When the V_C–V_C complex in 4H-silicon carbide (in its lowest form at each charge) is calculated with DD-r2SCAN (remark: not checked against measurements), the lowest eigenvalue of the elastic dipole tensor in charge state 0 (positive for lattice expansion) is -24.3 eV, the second-largest principal component of the elastic dipole tensor for charge state 0 (positive if the defect expands the lattice) is 4.3 eV and the largest principal value of the elastic dipole tensor in charge state 0 (positive for lattice expansion) is 11.8 eV.